According to r2SCAN+rVV10, CdSb₂ (space group I4₁22) (evaluated at temperature T = 300 K) has a phonon frequency below which 50% of the heat is carried for a grain size of 100 nm of 36 cm-1 and a phonon frequency below which 90% of the heat is carried for a grain size of 100 nm of 81 cm-1.